crystal & space group & theory & formation enthalpy [eV per atom] \\
\hline
AlGaInSb$_{2}$As & C2, monoclinic & PBEsol & -0.15 \\